Calculated properties

In experiments on SnO2 (P42/mnm), the band gap is 3.6 eV (bulk). We ran SCAN on SnO2 (space group Pnma) and found that its calculated band gap E_g is 1.57 eV.